Ga3NPSb in C2, Se incorporated on the Sb sublattice, 1 in 5
functional: r2SCAN
energy of substitution: -1.4 eV